Simulation summary

compound & symmetry & theory & result \\
\hline
K₃Ag₂AuF₆ & C2/m & HISS+SOC & bulk modulus B 20 GPa \\
In6P2As3Sb & Pmm2 & r²SCAN & atomic volume 28.6 A^3/atom \\